DFT results

Si–O hydrolysis (cluster: Si(OH)$_{3}$-OSiH$_{3}$, model for: SiO$_{2}$, reagent and solvent: water), 6 further explicit waters, in pure water, associative path
functional: LC-ωPBE-D3(BJ)/SMD//B3LYP-D4
remark: this method missed its lab check
relative Gibbs energy of the pre-reactive complex (25 °C, separated reactants as zero): 12.2 kJ mol⁻¹
relative free energy ΔG of the adduct IM1 at 25 °C (separated reactants taken as zero): 77.3 kJ mol⁻¹
Gibbs free energy change from the separated reactants to the second intermediate, an adduct, at 25 °C: 72.9 kJ mol⁻¹
G(product complex) − G(separated reactants) at 25 °C: 23.1 kJ mol⁻¹

non-defect Al-O bond near the interface of a-InGaZn$_{4}$O$_{7}$ covered by a-Al$_{2}$O$_{3}$, 1.3 Å into the amorphous Al2O3 from interface 2, total charge 0, reaction: among the atoms of Al-O + HF, a step that breaks Ga-O, In-O, Zn-F, Zn-O, O-Al, O-H, Al-O and Al-O and forms In-O, Zn-O, O-Al, O-H, O-Al, Al-O, Al-F and Al-F
functional: r2SCAN
remark: one path at one site in one model; a more direct path may be much lower; more than one step, with one saddle converged; only H's modes are counted, with one too many at the saddle; not checked against measurements
zero-point vibrational energy (ZPVE) correction to the forward barrier height, with H: 0.001 eV
zero-point correction to the forward migration or reaction barrier for ²H: 0.001 eV
zero-point energy correction to the reverse barrier for hydrogen: -0.021 eV
zero-point correction to the reverse barrier with deuterium: -0.015 eV
zero-point energy correction to the reaction energy, with hydrogen: 0.022 eV
zero-point energy correction to the reaction energy, with deuterium: 0.016 eV

bcc Mo(111) with one adsorbed Cl atom per cell, 155 Å² surface cell
functional: r2SCAN
average Mo–Cl bond length between deposited atoms and the substrate: 2.53 angstrom

wurtzite zinc monoxide, As$_{Zn}$ defect, charge +2, spin 1/2, about C3v symmetry, nucleus: Zn with 4 O at 1.94 to 2.16 Å, 3.35 Å from the atom with the most spin, mean of 3 alike
functional: DD-PBE0 on HSE06 geometries
remark: this charge is never the stable one; the isotropic part lacks core polarization
⁶⁷Zn isotropic hyperfine interaction A$_{iso}$: 2.19 MHz
⁶⁷Zn dipolar hyperfine coupling T (A∥ = a$_{iso}$ + 2T): 0.25 MHz